Ca3Cd4In2 (space group C2/m), on the lattice of Ca3Ag4In2 | GGA-PBEsol | density of states within about 0.2 eV of the Fermi level: 0.396 states/eV per atom
CsAuF4 (space group P4/mmm) | GGA-PBEsol | density of states within about 0.2 eV of the Fermi level: 0.162 states/eV per atom
Fe2Ni (space group Cmcm) | HSE06 hybrid DFT | density of states within about 0.2 eV of the Fermi level: 0.405 states/eV per atom | spin polarisation near the Fermi level: -51.94 % | largest spin moment on one atom: 3.169 μB
Co3Ga (space group Fm-3m) | WC | density of states within about 0.2 eV of the Fermi level: 1.222 states/eV per atom | mean Fermi velocity: 2.197 10⁵ m/s | spin polarisation near the Fermi level: -64.07 % | largest spin moment on one atom: 1.667 μB